Computed values

Within r2SCAN+rVV10, BaLa2ThSe6 (Pmc2_1) is found to have a calculated direct band gap of 1.19 eV.
Ruddlesden–Popper Cs2SnI2Cl2 (I4/mmm) was studied in r2SCAN+rVV10, where its total magnetic moment per atom equals 0.00 μB/atom.